Simulation summary

crystal	symmetry	case	theory	specific surface energy [J/m²]
Ta3V3MoSe14	R3	(0001) surface plane	r2SCAN+D4	0.15